Computed values

rev-vdW-DF2 predicts that MoF6 adsorbed on the Mo-precovered (19.4 nm⁻²), Si-terminated (112) surface of tetragonal MoSi2 (1.24 nm² cell) (remark: the surface itself rearranges; the layer rearranges into a lower form than its reference; an adsorbed state may be short-lived) has a net Bader charge on the adsorbate of -1.89 e, a work function change on adsorption of 1.32 eV and a highest harmonic wavenumber of the adsorbate of 607 cm-1.

r²SCAN+rVV10 predicts that GeH4 on Ru(0001) with every fcc hollow filled by H (coverage 0.99 per nm², intact) has a net Bader charge on the adsorbate of 0.00 e and a work function change on adsorption of -0.05 eV.

rev-vdW-DF2 predicts that CHOH adsorbed on Co(0001) (remark: some starts fell apart, so it may be short-lived) has a net Bader charge on the adsorbate of -0.35 e, a work function change on adsorption (one adsorbate per 0.85 nm²) of -0.22 eV and a highest harmonic wavenumber of the adsorbate of 3540 cm-1.

r²SCAN+rVV10 predicts that AlCl3 adsorbed on bare α-MoO3(010) (coverage 0.77 per nm², intact) has a net Bader charge on the adsorbate of 0.10 e and a vacuum level shift on adsorption of 0.78 eV.

r²SCAN+rVV10 predicts that SiMe4 adsorbed on Si(111), with one CH3 on each top Si atom (coverage 0.87 per nm², intact) has a net Bader charge on the adsorbate of 0.00 e and a vacuum level shift on adsorption of -0.01 eV.

r²SCAN+rVV10 gives benzotriazole adsorbed on bare monoclinic WO3(001) (coverage 0.92 per nm², intact) a net Bader charge on the adsorbate of 0.09 e and a vacuum level shift on adsorption of -1.35 eV.

r²SCAN+rVV10 gives Hf(NEtMe)4 adsorbed on bare α-Al2O3(0001) (coverage 0.73 per nm², intact) a net Bader charge on the adsorbate of -0.14 e and a vacuum level shift on adsorption of -0.62 eV.

r²SCAN+rVV10 predicts that SiMe2(NMe2)2 adsorbed on TiN(111), with a full layer of NH in the places of the next N (coverage 1.08 per nm², intact) (remark: an idealized termination) has a net Bader charge on the adsorbate of 0.00 e and a work function change on adsorption of -0.10 eV.

r²SCAN+rVV10 predicts that W(NtBu)2(NMe2)2 adsorbed on fluorinated β-Ga2O3(010), with 2.9 terminal F and 8.7 bridging F per nm² (coverage 0.49 per nm², intact) (remark: the surface is metastable, as it has a lower form) has a net Bader charge on the adsorbate of 0.48 e and a vacuum level shift on adsorption of -1.31 eV.

r²SCAN+rVV10 predicts that SiMe3(NHSiMe3) adsorbed on diamond(100)-(2×1), with one H on each dimer atom (coverage 0.99 per nm², intact) has a net Bader charge on the adsorbate of -0.01 e and a vacuum level shift on adsorption of 0.08 eV.

rev-vdW-DF2 predicts that NH2* on NH-precovered Ir(211), 9.1 NH nm⁻² (1.09 nm² cell) (remark: the layer rearranges into a higher form than its reference, and a lower one may exist) has a net Bader charge on the adsorbate of -0.25 e, a work function change on adsorption of -0.25 eV and a highest harmonic wavenumber of the adsorbate of 3422 cm-1.

rev-vdW-DF2 gives MoCp adsorbed on Mo(110) precovered with 10.7 O per nm² (1.12 nm² cell) (remark: the layer has a lower arrangement that the search missed) a net Bader charge on the adsorbate of 0.67 e, a work function change on adsorption of -0.91 eV and a highest harmonic wavenumber of the adsorbate of 3173 cm-1.

rev-vdW-DF2 predicts that CH2CH adsorbed on Si-terminated Mo3Si(110) has a net Bader charge on the adsorbate of -0.88 e, a work function change on adsorption (one adsorbate per 1.35 nm²) of -0.14 eV and a highest harmonic wavenumber of the adsorbate of 3102 cm-1.

r²SCAN+rVV10 gives iPrOH adsorbed on amorphous SiO2 with 4.1 F per nm² (coverage 0.69 per nm², intact) (remark: one small patch, and a learned potential made the glass; the surface is metastable, as it has a lower form) a net Bader charge on the adsorbate of 0.02 e and a vacuum level shift on adsorption of -0.26 eV.

rev-vdW-DF2 predicts that Ta(CH3C(CH2)(CH3)N) adsorbed on N-terminated ε-TaN(10-11) has a net Bader charge on the adsorbate of -0.06 e, a work function change on adsorption (one adsorbate per 1.12 nm²) of -0.55 eV and a highest harmonic wavenumber of the adsorbate of 3018 cm-1.

rev-vdW-DF2 predicts that NH2 adsorbed on the Rh(111) surface precovered with 6.0 × 10^14 Cl atoms/cm² (1.01 nm² cell) has a net Bader charge on the adsorbate of -0.19 e, a work function change on adsorption of -0.13 eV and a highest harmonic wavenumber of the adsorbate of 3417 cm-1.

rev-vdW-DF2 predicts that SiCl2I adsorbed on Si-terminated ZrSi2(021) (axes c < a < b) has a net Bader charge on the adsorbate of -0.44 e, a work function change on adsorption (one adsorbate per 0.92 nm²) of -0.18 eV and a highest harmonic wavenumber of the adsorbate of 524 cm-1.

rev-vdW-DF2 predicts that AlH(CH3) adsorbed on the CH3-precovered Al-terminated θ-CuAl2(001) surface (6.8 CH3/nm²) (1.46 nm² cell) (remark: the surface itself rearranges; the layer rearranges into a higher form than its reference, and a lower one may exist) has a net Bader charge on the adsorbate of 0.15 e, a work function change on adsorption of -0.02 eV and a highest harmonic wavenumber of the adsorbate of 3029 cm-1.

rev-vdW-DF2 gives MoN(PF3)3 adsorbed on Mo/N-terminated β-Mo2N(001) (remark: the program warned about an electronic state) a net Bader charge on the adsorbate of -1.66 e, a work function change on adsorption (one adsorbate per 1.62 nm²) of 0.74 eV and a highest harmonic wavenumber of the adsorbate of 851 cm-1.

rev-vdW-DF2 predicts that Al(N(CH3)2)I/Al3Ti(110) (Al termination) has a net Bader charge on the adsorbate of -0.68 e, a work function change on adsorption (one adsorbate per 1.4 nm²) of -0.17 eV and a highest harmonic wavenumber of the adsorbate of 2983 cm-1.

r²SCAN+rVV10 predicts that monomeric trimethylaluminum on bare In0.5Ga0.5As(110) (coverage 0.69 per nm², intact) (remark: the alloy is an ordered stand-in) has a net Bader charge on the adsorbate of 0.21 e and a vacuum level shift on adsorption of -0.22 eV.

r²SCAN+rVV10 predicts that C2H6 adsorbate on a clean RuAl(110) substrate (coverage 1.00 per nm², intact) has a net Bader charge on the adsorbate of -0.01 e and a work function change on adsorption of -0.48 eV.

r²SCAN+rVV10 predicts that Hf(NEt2)4 adsorbed on hydroxylated monoclinic HfO2(-111), with 2.3 terminal OH and 2.3 bridging OH per nm² (coverage 0.57 per nm², intact) (remark: at best metastable, as a reacted form is lower in r2SCAN+rVV10) has a net Bader charge on the adsorbate of 0.08 e and a vacuum level shift on adsorption of -0.16 eV.

rev-vdW-DF2 predicts that CuO(dmap) adsorbed on Cu(111) (dmap: 1-dimethylamino-2-propoxide) has a net Bader charge on the adsorbate of -0.99 e, a work function change on adsorption (one adsorbate per 0.9 nm²) of -1.95 eV and a highest harmonic wavenumber of the adsorbate of 3048 cm-1.

r²SCAN+rVV10 gives AlMe2Cl on the clean (111) surface of platinum (coverage 0.94 per nm², intact) (remark: partly dissociated, with a bond stretched by over 18%) a net Bader charge on the adsorbate of 1.22 e and a work function change on adsorption of -0.50 eV.

r²SCAN+rVV10 gives NH adsorbed on β-Si3N4(0001) with 6.0 NH2 and 6.0 NH per nm² (coverage 0.67 per nm², intact) (remark: at best metastable, as a reacted form is lower in r2SCAN+rVV10) a net Bader charge on the adsorbate of -0.50 e, a vacuum level shift on adsorption of 0.17 eV and a magnitude of the adsorbate's Hirshfeld spin moment of 0.00 μB.

rev-vdW-DF2 gives HCO adsorbed on Hf/N-terminated HfN(100) (remark: the program warned about an electronic state) a net Bader charge on the adsorbate of -0.94 e, a work function change on adsorption (one adsorbate per 1.03 nm²) of 0.37 eV and a highest harmonic wavenumber of the adsorbate of 2779 cm-1.

r²SCAN+rVV10 gives iPrOH adsorbed on 4H-SiC(0001), with one H on each top Si atom (coverage 1.02 per nm², intact) a net Bader charge on the adsorbate of -0.01 e and a vacuum level shift on adsorption of 0.07 eV.